DFT results

DFT (r2SCAN) predicts that MgPtGe (Pnma, No. 62) has a plasma frequency ω_p of 5.04 eV, an rms electron group velocity at E_F of 7.65 ×10⁵ m/s, a ρλ of 15.6 ×10⁻¹⁶ Ω m², a minimum plasma energy ħω_p of 4.43 eV, a largest principal value of ω_p of 5.39 eV and a ρ × λ (best axis) of 13.8 ×10⁻¹⁶ Ω m².
DFT (r2SCAN) predicts that TiW5 (Cmmm) has a plasma frequency ω_p of 5.85 eV, an rms electron group velocity at E_F of 6.82 ×10⁵ m/s, a ρλ of 10.6 ×10⁻¹⁶ Ω m², a minimum plasma energy ħω_p of 5.35 eV, a largest principal value of ω_p of 6.17 eV and a ρ × λ (best axis) of 9.51 ×10⁻¹⁶ Ω m².
DFT (r2SCAN) gives Ni5Al3 (Cmmm, No. 65) a plasma frequency ω_p of 4.05 eV, an rms electron group velocity at E_F of 3.90 ×10⁵ m/s, a ρλ of 12.7 ×10⁻¹⁶ Ω m², a minimum plasma energy ħω_p of 3.35 eV, a largest principal value of ω_p of 4.50 eV and a ρ × λ (best axis) of 10.7 ×10⁻¹⁶ Ω m².
DFT (r2SCAN) gives U2MnCo3Si4 (P-4m2, No. 115) a plasma frequency ω_p of 2.54 eV, an rms electron group velocity at E_F of 2.51 ×10⁵ m/s, a ρλ of 22.6 ×10⁻¹⁶ Ω m², a minimum plasma energy ħω_p of 1.01 eV, a largest principal value of ω_p of 3.02 eV and a ρ × λ (best axis) of 16.4 ×10⁻¹⁶ Ω m².
DFT (r2SCAN) gives YZr2Ni (P4mm, No. 99) a plasma frequency ω_p of 3.51 eV, an rms electron group velocity at E_F of 3.84 ×10⁵ m/s, a ρλ of 15.7 ×10⁻¹⁶ Ω m², a minimum plasma energy ħω_p of 2.88 eV, a largest principal value of ω_p of 3.79 eV and a ρ × λ (best axis) of 13.2 ×10⁻¹⁶ Ω m².
DFT (r2SCAN) gives HfZr3C2 (P-3m1) a plasma frequency ω_p of 2.79 eV, an rms electron group velocity at E_F of 3.12 ×10⁵ m/s, a ρλ of 21.0 ×10⁻¹⁶ Ω m², a minimum plasma energy ħω_p of 2.03 eV, a largest principal value of ω_p of 3.10 eV and a ρ × λ (best axis) of 18.2 ×10⁻¹⁶ Ω m².
DFT (r2SCAN) gives Pd3AgAu2 (Cmmm, No. 65) a plasma frequency ω_p of 6.01 eV, an rms electron group velocity at E_F of 7.24 ×10⁵ m/s, a ρλ of 10.8 ×10⁻¹⁶ Ω m², a minimum plasma energy ħω_p of 5.63 eV, a largest principal value of ω_p of 6.23 eV and a ρ × λ (best axis) of 9.76 ×10⁻¹⁶ Ω m².
DFT (r2SCAN) gives CaNiIn (Pnma, No. 62) a plasma frequency ω_p of 3.48 eV, an rms electron group velocity at E_F of 4.29 ×10⁵ m/s, a ρλ of 18.6 ×10⁻¹⁶ Ω m², a minimum plasma energy ħω_p of 3.26 eV, a largest principal value of ω_p of 3.77 eV and a ρ × λ (best axis) of 15.8 ×10⁻¹⁶ Ω m².
DFT (r2SCAN) predicts that Hf9Ni11 (I4/m) has a plasma frequency ω_p of 2.47 eV, an rms electron group velocity at E_F of 2.69 ×10⁵ m/s, a ρλ of 22.9 ×10⁻¹⁶ Ω m², a minimum plasma energy ħω_p of 2.45 eV, a largest principal value of ω_p of 2.51 eV and a ρ × λ (best axis) of 22.6 ×10⁻¹⁶ Ω m².
DFT (r2SCAN) predicts that Hf7AuC5 (Cmcm, No. 63) has a plasma frequency ω_p of 3.07 eV, an rms electron group velocity at E_F of 4.54 ×10⁵ m/s, a ρλ of 25.5 ×10⁻¹⁶ Ω m², a minimum plasma energy ħω_p of 1.94 eV, a largest principal value of ω_p of 4.09 eV and a ρ × λ (best axis) of 15.5 ×10⁻¹⁶ Ω m².
r2SCAN+rVV10 predicts that BaMnP2Se8 (P-3) has a plasma frequency ω_p of 0.30 eV, an rms electron group velocity at E_F of 1.25 ×10⁵ m/s, a ρλ of 775 ×10⁻¹⁶ Ω m², a minimum plasma energy ħω_p of 0.18 eV, a largest principal value of ω_p of 0.34 eV and a ρ × λ (best axis) of 610 ×10⁻¹⁶ Ω m².
DFT (r2SCAN) predicts that CrPN3 (Amm2) has a plasma frequency ω_p of 1.06 eV, an rms electron group velocity at E_F of 1.59 ×10⁵ m/s, a ρλ of 78.8 ×10⁻¹⁶ Ω m², a minimum plasma energy ħω_p of 0.79 eV, a largest principal value of ω_p of 1.21 eV and a ρ × λ (best axis) of 63.7 ×10⁻¹⁶ Ω m².
DFT (r2SCAN) gives ordered V2Ga0.5Al0.5N (P-6m2, No. 187) a plasma frequency ω_p of 2.64 eV, an rms electron group velocity at E_F of 2.36 ×10⁵ m/s, a ρλ of 18.1 ×10⁻¹⁶ Ω m², a minimum plasma energy ħω_p of 1.30 eV, a largest principal value of ω_p of 3.10 eV and a ρ × λ (best axis) of 13.7 ×10⁻¹⁶ Ω m².
DFT (r2SCAN) gives Cu5Ge2S7 (Cc, No. 9) a plasma frequency ω_p of 1.49 eV, an rms electron group velocity at E_F of 1.88 ×10⁵ m/s, a ρλ of 46.5 ×10⁻¹⁶ Ω m², a minimum plasma energy ħω_p of 1.37 eV, a largest principal value of ω_p of 1.58 eV and a ρ × λ (best axis) of 42.9 ×10⁻¹⁶ Ω m².
DFT (r2SCAN) gives CrMnFe6 (R-3m, No. 166) a plasma frequency ω_p of 3.50 eV, an rms electron group velocity at E_F of 2.70 ×10⁵ m/s, a ρλ of 12.5 ×10⁻¹⁶ Ω m², a minimum plasma energy ħω_p of 3.17 eV, a largest principal value of ω_p of 3.65 eV and a ρ × λ (best axis) of 12.1 ×10⁻¹⁶ Ω m².
DFT (r2SCAN) gives La3AlSn3 (C2/m, No. 12) a plasma frequency ω_p of 1.72 eV, an rms electron group velocity at E_F of 2.14 ×10⁵ m/s, a ρλ of 39.1 ×10⁻¹⁶ Ω m², a minimum plasma energy ħω_p of 1.40 eV, a largest principal value of ω_p of 1.96 eV and a ρ × λ (best axis) of 30.5 ×10⁻¹⁶ Ω m².
DFT (r2SCAN) gives Mg2TiPd8 (C2/m, No. 12) a plasma frequency ω_p of 3.04 eV, an rms electron group velocity at E_F of 3.08 ×10⁵ m/s, a ρλ of 20.0 ×10⁻¹⁶ Ω m², a minimum plasma energy ħω_p of 2.40 eV, a largest principal value of ω_p of 3.38 eV and a ρ × λ (best axis) of 17.6 ×10⁻¹⁶ Ω m².
DFT (r2SCAN) gives Mg2AuIn8 (P4/mmm, No. 123) a plasma frequency ω_p of 7.47 eV, an rms electron group velocity at E_F of 11.1 ×10⁵ m/s, a ρλ of 10.3 ×10⁻¹⁶ Ω m², a minimum plasma energy ħω_p of 7.08 eV, a largest principal value of ω_p of 7.66 eV and a ρ × λ (best axis) of 9.97 ×10⁻¹⁶ Ω m².
DFT (r2SCAN) gives SrAlSi (P63/mmc, No. 194) a plasma frequency ω_p of 3.72 eV, an rms electron group velocity at E_F of 5.73 ×10⁵ m/s, a ρλ of 21.0 ×10⁻¹⁶ Ω m², a minimum plasma energy ħω_p of 2.67 eV, a largest principal value of ω_p of 4.14 eV and a ρ × λ (best axis) of 17.1 ×10⁻¹⁶ Ω m².
DFT (r2SCAN) predicts that Sr2ScRh4Sn3 (P-4m2, No. 115) has a plasma frequency ω_p of 3.08 eV, an rms electron group velocity at E_F of 4.19 ×10⁵ m/s, a ρλ of 22.3 ×10⁻¹⁶ Ω m², a minimum plasma energy ħω_p of 2.45 eV, a largest principal value of ω_p of 3.35 eV and a ρ × λ (best axis) of 18.7 ×10⁻¹⁶ Ω m².
DFT (r2SCAN) predicts that YPtIn (P-62m, No. 189) has a plasma frequency ω_p of 3.87 eV, an rms electron group velocity at E_F of 3.78 ×10⁵ m/s, a ρλ of 15.4 ×10⁻¹⁶ Ω m², a minimum plasma energy ħω_p of 3.15 eV, a largest principal value of ω_p of 5.01 eV and a ρ × λ (best axis) of 9.37 ×10⁻¹⁶ Ω m².
DFT (r2SCAN) predicts that SrAu11Ga (C2/m, No. 12) has a plasma frequency ω_p of 4.88 eV, an rms electron group velocity at E_F of 8.44 ×10⁵ m/s, a ρλ of 18.2 ×10⁻¹⁶ Ω m², a minimum plasma energy ħω_p of 4.37 eV, a largest principal value of ω_p of 5.41 eV and a ρ × λ (best axis) of 15.0 ×10⁻¹⁶ Ω m².
DFT (r2SCAN) gives SrCu2In3 (Cmcm, No. 63) a plasma frequency ω_p of 2.80 eV, an rms electron group velocity at E_F of 5.62 ×10⁵ m/s, a ρλ of 38.8 ×10⁻¹⁶ Ω m², a minimum plasma energy ħω_p of 1.88 eV, a largest principal value of ω_p of 3.38 eV and a ρ × λ (best axis) of 29.2 ×10⁻¹⁶ Ω m².
DFT (r2SCAN) predicts that BaLaPt2 (P4/mmm, No. 123) has a plasma frequency ω_p of 4.50 eV, an rms electron group velocity at E_F of 6.24 ×10⁵ m/s, a ρλ of 16.4 ×10⁻¹⁶ Ω m², a minimum plasma energy ħω_p of 3.80 eV, a largest principal value of ω_p of 4.81 eV and a ρ × λ (best axis) of 14.4 ×10⁻¹⁶ Ω m².
DFT (r2SCAN) predicts that ScZrFeSi2 (C2/m, No. 12) has a plasma frequency ω_p of 1.60 eV, an rms electron group velocity at E_F of 2.00 ×10⁵ m/s, a ρλ of 42.0 ×10⁻¹⁶ Ω m², a minimum plasma energy ħω_p of 1.47 eV, a largest principal value of ω_p of 1.69 eV and a ρ × λ (best axis) of 38.6 ×10⁻¹⁶ Ω m².
DFT (r2SCAN) gives Sr4In3Ge (Pmm2, No. 25) a plasma frequency ω_p of 1.39 eV, an rms electron group velocity at E_F of 3.03 ×10⁵ m/s, a ρλ of 89.2 ×10⁻¹⁶ Ω m², a minimum plasma energy ħω_p of 0.48 eV, a largest principal value of ω_p of 1.93 eV and a ρ × λ (best axis) of 50.1 ×10⁻¹⁶ Ω m².
r2SCAN+rVV10 gives Ni2FeSe3 (P21/m, No. 11) a plasma frequency ω_p of 2.38 eV, an rms electron group velocity at E_F of 2.64 ×10⁵ m/s, a ρλ of 24.5 ×10⁻¹⁶ Ω m², a minimum plasma energy ħω_p of 1.49 eV, a largest principal value of ω_p of 3.28 eV and a ρ × λ (best axis) of 13.7 ×10⁻¹⁶ Ω m².
DFT (r2SCAN) predicts that Ti2TcGa (P4/mmm, No. 123) has a plasma frequency ω_p of 2.91 eV, an rms electron group velocity at E_F of 3.87 ×10⁵ m/s, a ρλ of 24.1 ×10⁻¹⁶ Ω m², a minimum plasma energy ħω_p of 2.76 eV, a largest principal value of ω_p of 3.20 eV and a ρ × λ (best axis) of 19.9 ×10⁻¹⁶ Ω m².
DFT (r2SCAN) gives TmNi4P2 (P42/mnm, No. 136) a plasma frequency ω_p of 2.75 eV, an rms electron group velocity at E_F of 2.31 ×10⁵ m/s, a ρλ of 16.7 ×10⁻¹⁶ Ω m², a minimum plasma energy ħω_p of 2.54 eV, a largest principal value of ω_p of 3.13 eV and a ρ × λ (best axis) of 13.1 ×10⁻¹⁶ Ω m².
DFT (r2SCAN) predicts that Ta3VMo2 (P4/mmm, No. 123) has a plasma frequency ω_p of 4.70 eV, an rms electron group velocity at E_F of 4.12 ×10⁵ m/s, a ρλ of 10.4 ×10⁻¹⁶ Ω m², a minimum plasma energy ħω_p of 3.48 eV, a largest principal value of ω_p of 5.20 eV and a ρ × λ (best axis) of 8.44 ×10⁻¹⁶ Ω m².
DFT (r2SCAN) gives Hf4CuSi4 (C2/m, No. 12) a plasma frequency ω_p of 3.36 eV, an rms electron group velocity at E_F of 4.75 ×10⁵ m/s, a ρλ of 21.7 ×10⁻¹⁶ Ω m², a minimum plasma energy ħω_p of 3.18 eV, a largest principal value of ω_p of 3.62 eV and a ρ × λ (best axis) of 18.7 ×10⁻¹⁶ Ω m².
DFT (r2SCAN) predicts that TiTaB (Cmcm, No. 63) has a plasma frequency ω_p of 5.40 eV, an rms electron group velocity at E_F of 3.98 ×10⁵ m/s, a ρλ of 7.25 ×10⁻¹⁶ Ω m², a minimum plasma energy ħω_p of 3.39 eV, a largest principal value of ω_p of 7.04 eV and a ρ × λ (best axis) of 4.41 ×10⁻¹⁶ Ω m².